At the r2SCAN on r2SCAN+rVV10 geometries level, a surface Si atom (bonded to 2 F and 2 O, and to O of the adsorbate; 1.2 Å below the adsorbate-free surface's top heavy atom) beside intact adsorbed MeOH on α-quartz SiO2(0001) with 9.7 F per nm² (surface concentration Γ = 0.70 nm⁻²) shows a ground-state Bader charge of Si of 3.26 e and a Bader charge on core-ionised Si, counting the hole's positive charge of 3.52 e.

According to LAK on r2SCAN geometries, an O atom (bonded to 4 In; 3.27 Å from the defect) at an O vacancy holding one H (charge -1; as H on metal; the missing O was bonded to 4 In; nearest metals In at 1.5 Å, In at 2.1 Å, In at 2.2 Å, In at 2.5 Å and Zn at 3.7 Å) in amorphous multicomponent oxide with In, Ga and Zn cations in a mole ratio of 5:1:6 (remark: such values missed their lab check; a learned potential made the glass; it may ionize in a larger cell; metals trap two of the electrons, and in HSE06 such forms are almost never as stable as charge +1) has a C_Q (e²qQ/h) of ¹⁷O of 2.06 MHz.

At the HSE06 level, the (Hf_Al + Zr_Al) complex in sapphire (aluminum oxide) (charge +1, spin 1/2, about C3 symmetry, nucleus: O with 3 Al at 1.85 to 2.01 Å and 1 Hf at 2.00 Å, 4.04 Å from the atom with the most spin, mean of 3 alike) shows a ¹⁷O principal hyperfine coupling constant (smallest in magnitude) of 0.52 MHz, a ¹⁷O principal hyperfine coupling constant (middle by magnitude) of 0.71 MHz, a ¹⁷O A-tensor eigenvalue of largest magnitude of -4.13 MHz and a core correction A_1c to the ¹⁷O Fermi-contact hyperfine coupling of 0.77 MHz.

According to r2SCAN+rVV10, the band of the symmetric Rh-C stretch of CH bonded to two C and Rh (mixed with the skeletal bend at CH bonded to two C and Rh; 2 modes per cell) at the reacting site after the step RuCp2 → Ru(C5H5)* + C5H5* on pristine Rh(111) (cell area 1.0 nm²) (remark: not checked against measurements; the product may have lower forms) has a per-cell infrared absorption intensity for light polarized normal to the surface of 0.2 km/mol.

According to rev-vdW-DF2, solid Pb(C15H27Si)2 (C15H27Si has SMILES Cc1c(C)c([Si](C)(C)C(C)(C)C)[c-](C)c1C) (ordered representation of a disordered molecular crystal, in space group P21/c, primitive cell containing 2 formula units) (remark: this method missed its lab check on differences between like compounds; this functional's sublimation energies depend on the pseudopotentials) has an electronic sublimation energy (no vibrational corrections) of 166.7 kJ/mol, an enthalpy of sublimation at 298 K, estimated as the static sublimation energy minus 2RT of 161.7 kJ/mol, an intermolecular cohesive energy (molecules fixed in their crystal conformation) of 175.2 kJ/mol and a molecular relaxation energy (gas-phase minimum minus isolated molecule at its crystal geometry) of -8.5 kJ/mol.

At the DD-RSH-CAM level, Re_Nb in ferroelectric lithium niobate shows a q_max (stable charge states) of 2 e and a minimum stable charge state of -4 e.

At the RPBE level, a Si3≡C• dangling bond near the SiO₂/4H-SiC polar-face interfaces, model 3 (0.8 Å into the 4H-SiC from interface 2, the C face, (000-1), of 4H-SiC against SiO2, total charge 0, reaction: C• + H2 → C-H + H) (remark: one path at one site in one model; the same calculation in HSE06 missed its lab check) shows an initial-state energy on the reaction path, measured from the bare neutral dangling bond and isolated H₂ of 0.52 eV, an E_TS − E(DB⁰) − E(H₂, gas) of 0.69 eV, a relative energy of the final state (zero: separated neutral dangling bond and H₂ gas molecule) of 0.55 eV and a reaction energy from isolated reactants to isolated products of 0.26 eV.

At the r2SCAN on PBEsol geometries level, N atoms dispersed at random in the lattice interstices of titanium trialuminide (Al₃Ti) in I4/mmm, No. 139 (D0₂₂-type, defect-to-lattice-site ratio 6.2:100) shows an estimated relative weight of Ti states in the Fermi-level PDOS of 86 %, an estimated relative weight of Al states in the Fermi-level PDOS of 11 % and an estimated relative weight of N states in the Fermi-level PDOS of 2 %.

At the rev-vdW-DF2//r2SCAN+rVV10 level, a neutral N atom on Si's site in biaxially strained H-covered Si(001)-(2×1), ε = +3.0% (2.51 nm² surface cell) (remark: r2SCAN+rVV10 missed its lab check; includes a rearrangement of the surface) shows a layer-9-to-top-layer segregation energy, negative values favour segregation of -0.92 eV, a segregation energy from the ninth to the third atomic layer (under a dimer row), negative if favourable of -0.51 eV, a segregation energy from the ninth to the fourth atomic layer (between the dimer rows), negative if favourable of 0.23 eV and a ΔE(9→4) under a dimer row, negative when favorable of -0.28 eV.

At the optB88-vdW on rev-vdW-DF2 geometries level, an ordered monolayer of the thiol C12H10S (R-SH → RS* + H*, R = biphenyl-4-yl, H* on a surface anion) on uncoated AlN(10-10) substrate (surface density 4.32 molecules per nm², 2 in each cell) (remark: not checked against measurements) shows a per-molecule reaction energy ΔE_r (from the uncoated surface and gaseous reactant, ΔE_r < 0 favorable) of -3.91 eV.

According to r²SCAN, Ti₂AlN in P6₃/mmc, No. 194 (Mₙ₊₁AXₙ structure, (10-10) plane sheared along [-12-10], remaining stresses relaxed to zero) has a strain perpendicular to the slip plane at a shear strain of 21% of 3.1 %, a strain perpendicular to the slip plane at a shear strain of 24.5% of 3.9 %, a strain perpendicular to the slip plane at a shear strain of 26.2% of 4.3 % and a strain perpendicular to the slip plane at a shear strain of 28% of 4.7 %.

At the r2SCAN on HSE06 geometries level, the (Al_Hf + N_O) complex in ordered Hf₀.₅Zr₀.₅O₂ in Pc, No. 7 (polar orthorhombic phase, Hf and Zr in alternate (001) planes, charge +3, spin 1/2, on the O site with 2 Hf and 1 Zr at a mean 2.11 Å, about C1 symmetry, nucleus: Zr with 7 O at 2.05 to 2.32 Å, 3.11 Å from the atom with the most spin) shows a quadrupolar coupling constant of ⁹¹Zr of -24.2 MHz and a Voronoi spin population of the atom of 0.012 electrons.

At the HSE06 level, an O vacancy with added NH near the interface of amorphous HfO₂ on amorphous In₂O₃ (at a depth of 1.3 Å in amorphous In₂O₃ from interface 1) (remark: one site in one model; shallow levels aren't counted; the passivant doesn't stay bonded at the defect; the defect moves or rebonds away from this site; includes a wider rearrangement of the stack; a more oxidized form may be more stable; its depth differs with its charge) shows an energetically favored charge state with the Fermi level at the top of the valence band of amorphous In₂O₃ of 6 e and a charge state of lowest formation energy at the conduction band minimum of amorphous In₂O₃ of 5 e.

According to r2SCAN+rVV10, (Be, Zr) co-doped layered hexagonal AlN with 16.7% Be and 16.7% Zr on the cation sites, layers held flat (zero stress, one Al₃₂Be₈Zr₈N₄₈ special quasirandom structure (SQS)) (remark: not checked against measurements) has a lattice constant a of 3.309 angstrom and a unit-cell dimension along the c axis of 4.349 angstrom.

According to LC-ωPBE-D3(BJ)/SMD//B3LYP-D4, Ga–As bond cleavage in GaCl₂(H₂O)-AsH₂ (a cluster model of GaAs) by OH⁻ in aqueous solution (hydrolytic pathway, 1 M etchant, 3 added explicit waters) (remark: this method missed its lab check; the metal has fewer neighbors than in many solids, so may react far more easily than its film; the metal may hold too few waters; ωB97M-V's barriers on metals are below measured ones) has a log10 of the Eyring rate constant per bond (s⁻¹) at 25 °C and 1 M etchant of -6.2.

At the HSE06 ΔSCF on r2SCAN+rVV10 geometries level, a Cl atom (bonded to 3 La of the surface) of reacted SiCl4 (split into Cl3Si (on La and O) and Cl (on La)) on clean h-La₂O₃(0001) surface (surface concentration Γ = 0.83 nm⁻²) (remark: its lab check passed, but had no case like this; other products may be lower; a little less sure, as it converged slowly) shows a Cl 2p3/2 binding energy (referenced to the vacuum level of the adsorbate-free surface, calibrated to one measured line) of 202.32 eV.

According to rev-vdW-DF2//r2SCAN+rVV10, initially bare rutile GeO2(110), after adsorbing 0.9 HF per nm² (1.07 nm² cell) (remark: sensitive to the slab's thickness) has a ΔE_vac vs. the unmodified surface (referenced to the potential deep in the slab) of -0.09 eV.

According to r2SCAN+rVV10, the reaction Si-C + CH3OH → Si-OCH3 + H-C of one molecule with one Si-C bond in amorphous Si₄₀C₄₄H₆₀ (SiC:H, [H] = 42 at.%) (at one 1.86 Å bond picked as typical, with the attacked Si bonded to 1 H and 3 C, and the leaving C to 4 Si at angles of 95°, 104° and 109° to the bond, at the transition state) (remark: the glass is a bond-switching model) has a partial-Hessian imaginary frequency (remaining host atoms fixed) of 986 1/cm, a distance between the attacked Si and the leaving C of 2.38 angstrom, a distance from the molecule-derived O to the attacked Si site of 1.78 angstrom, a d(O_molecule–H_transferred) of 1.11 angstrom and an interatomic distance between the departing C and the migrating H of 1.52 angstrom.

According to PBEsol ΔSCF on r2SCAN+rVV10 geometries, a surface Al atom (bonded to 8 Al, and to O of the adsorbate; 0.2 Å above the adsorbate-free surface's top heavy atom; one of 2 alike) beside intact adsorbed RuO4 on bare Al(111) surface (surface concentration Γ = 0.91 nm⁻²) (remark: its lab check passed, but had no case like this; at best metastable, as a reacted form is lower) has a binding energy of the Al 2p3/2 photoemission line (zero at the Fermi level, calibrated using one measured line) of 72.73 eV and a binding energy offset of the aluminum 2p3/2 photoemission peak from the substrate's own peak of 0.09 eV.

According to optB88-vdW//rev-vdW-DF2, SiH₃Cl(a) → SiH₂Cl(a) + H(a) on Si-terminated TaSi₂(10-12) predosed to a coverage of 6.5 I atoms/nm² (surface cell area 1.53 nm²) (remark: the same calculation in rev-vdW-DF2 missed its lab check on clean surfaces' barriers; the surface itself rearranges; an adsorbed state may be short-lived; the barrier may be far too high, as the path may not begin at the reactant's lowest pose; the layer rearranges into a higher form than its reference, and a lower one may exist; the search may have missed a lower arrangement of the layer; getting through the layer probably has a higher barrier) has an activation barrier relative to the adsorbed reactant of 1.27 eV and a reverse barrier height, E_b,rev, from products at infinite separation on the surface of 0.25 eV.

According to r2SCAN ΔSCF on r2SCAN+rVV10 geometries, a Xe atom (no bond to the surface) of reacted XeF2 (split into Xe (with no bond to the surface), CH3F (with CH3 from the slab, with no bond to the surface) and F (on Si)) on Si(111), with one CH3 on each top Si atom (coverage 0.87 per nm²) (remark: not checked against measurements; other products may be lower) has a shift in Xe 3d5/2 core ionisation energy relative to xenon attached to 2 F in XeF₂ gas of -4.30 eV, an initial-state part of BE(Xe 3d5/2) − BE(3d5/2 of Xe bonded to 2 F in XeF₂ gas) of -3.28 eV and a final-state contribution to the Xe 3d5/2 core-level shift relative to Xe bonded to 2 F in gas-phase XeF₂ of -1.02 eV.

At the r2SCAN on r2SCAN+rVV10 geometries level, a C atom (in C3H9Si; bonded to 3 H and Si; one of 3 alike) of the adsorbed product of the step O-H* + SiMe3(NMe2) → O-SiMe3* + HNMe2 on hydroxylated wurtzite ZnO(10-10), with 3.0 terminal OH, 3.0 bridging OH and 3.0 H2O per nm² (coverage 0.75 per nm²) (remark: the product may have lower forms) shows a ground-state Bader charge of C of -0.73 e, a Bader charge on core-ionised C, counting the hole's positive charge of -1.38 e, an adsorbate Bader electron gain in the core-hole state (overstates charge transfer) of 0.09 and a range of initial-state C 1s core-level shifts among like atoms (max − min) of 0.08 eV.

At the HSE06-D3(BJ) on r2SCAN+rVV10 geometries level, a bilayer of GaSe-type Ga2SSe (S-Ga-Ga-Se from the bottom) on GaS sliding from AbbA BccB to AbbA CaaC stacking (bottom-up stacking notation, uppercase anions, strained into a commensurate 1×1 cell) (remark: not checked against measurements) shows a change in the electrostatic potential step (top vacuum minus bottom vacuum) of 7.7 mV and a switchable 2D polarisation (half the magnitude of the change in vertical dipole per unit area) of 0.034 pC/m.

According to HSE06, the (Ga_Si + Oᵢ) complex in 4H-silicon carbide (4H polytype, charge 0, spin 1/2, on the quasi-cubic site of Si, about Cs symmetry, nucleus: Si with 1 O at 1.65 Å and 3 C at 1.84 to 1.85 Å, 2.63 Å from the atom with the most spin) has a Voronoi spin population of the atom of 0.015 electrons, a s contribution to the site's PAW-sphere spin magnetisation of 0.006 electrons, a site-projected net spin of p character (PAW sphere) of 0.009 electrons and a d-orbital spin population in the atom's PAW sphere of 0.004 electrons.

At the PBEsol level, wurtzite AlN with Zn on 12.5% of the cation sites and W on 4.17% of the cation sites (stress-free, one quasi-random Al40Zn6W2N48 cell, uniform polarization reversal through the layered hexagonal structure) (remark: not checked against measurements) shows a ferroelectric switching barrier of 158.8 meV per formula unit, an energy of the switched state referenced to the as-built state, dopants staying on the same sites of 3.4 meV per formula unit and a P_sp (half the switching charge along c) of 130.3 μC cm⁻².

At the r2SCAN+rVV10 with HSE06 band edges level, Ge_Ga in ordered Ga₀.₅Al₀.₅Sb in P-4m2, No. 115 (ordered alloy) (remark: not converged with the cell's size; spin-orbit coupling matters here, and is left out; this method missed its lab check) shows an E(+1/0) - E_VBM of 1.02 eV and an E_CBM - E(+1/0) of 0.07 eV.

At the HSE06 level, V_O near the m-ZrO₂(001)/a-SiO₂ interface (5.9 Å into monoclinic ZrO₂ from interface 2, site bonded to 3 Zr) (remark: one site in one model; this method missed its lab check) shows an optical charge-transition level (-1 → -2) above E_V of m-ZrO₂ of 5.70 eV, a reorganisation energy released in charge state -2 after vertical charge transition from -1 of 0.50 eV, an optical charge-transition level (-2 → -1) above E_V of m-ZrO₂ of 4.53 eV, a reorganisation energy released in charge state -1 after vertical charge transition from -2 of 0.68 eV and a total mass-weighted displacement, -1/-2 of 2.0 amu^½ Å.

According to r2SCAN with HSE06 band edges, Pd on Zn's site in zinc-blende ZnS in F-43m (with the pure elements as reservoirs) (remark: not checked against measurements) has a defect formation energy E^f for a mid-gap Fermi level of 2.77 eV and an equilibrium charge state for a mid-gap Fermi level of 0.00 e.

According to binary-encounter-Bethe (BEB) theory on G0W0 levels//ωB97X-D3(BJ), gaseous TaO(NH2) (name: amidooxotantalum) (remark: not checked against measurements; spin-contaminated) has a σ_max (total electron-impact ionization) of 10.1 Å² and an electron energy E_max at peak ionization cross section of 70 eV.

According to HSE06 on r2SCAN geometries, a Zn atom (bonded to 4 O; 3.73 Å from the defect) at an O vacancy (charge +2; the missing O was bonded to 3 Ga and 1 Zn; nearest metals Ga at 1.9 Å, Ga at 2.3 Å, Zn at 2.5 Å, Ga at 2.8 Å and Ga at 3.0 Å) in a-Ga-Zn-O (cation ratio Ga:Zn = 5:1) (remark: such values missed their lab check; a learned potential made the glass; includes a lasting rearrangement of the glass; the sign means little, as η is near 1) has a ⁶⁷Zn NMR quadrupolar coupling parameter C_Q of 11.1 MHz.

According to ωB97M-V/SMD//B3LYP-D4, the first transition state in the aqueous oxidation of the Si-Ge bond of SiF3-Ge(GeH3)3 (a cluster model of SiGe) by H2O2 (3 further explicit waters, etchant at 1 mol/L, multistep oxidation; at this point: Si-O forms and H transfer) has a Wiberg bond index of the Si–Ge bond to the leaving group of 0.86, an intrinsic atomic orbital partial charge on the central silicon atom of 1.69 e, an IAO partial charge of the leaving germanium atom of -0.23 e and a forming-bond Si–O Wiberg index of 0.42.

According to DD-PBE0 on HSE06 geometries, the (Ge_Y + Oᵢ) complex in bixbyite yttria (charge 0, spin 1/2, on the Y site with 6 O at a mean 2.28 Å, about C1 symmetry, nucleus: Ge with 4 O at 1.75 to 1.81 Å, part of the defect, 3.83 Å from the atom with the most spin) (remark: this charge is never the stable one) has a germanium-73 quadrupole coupling constant (QCC) of 31.7 MHz and a Voronoi spin population of the atom of 0.010 electrons.